With ωB97M-V//r2SCAN+rVV10, we obtain for the reaction Zn* + 2 Cl* + C2H6(g) → Zn vacancy + ZnCl(C2H5)(g) + HCl(g) at a top Zn atom (originally bonded to 4 Cl) on (100) facet of δ-ZnCl2 (1.82 nm² slab cell) (remark: r2SCAN+rVV10 missed its lab check on which materials etch) an overall reaction energy per atom removed of 3.98 eV.
Calculations on the reaction Ni* + 2 Cl* + 2 CO(g) → Ni vacancy + NiCl2(CO)2(g) at a top Ni atom (originally bonded to 5 Cl) on NiCl2(10-14) (1.44 nm² slab cell) with RPBE//r2SCAN+rVV10 (remark: not checked against measurements) yield an overall reaction energy per atom removed of -0.27 eV.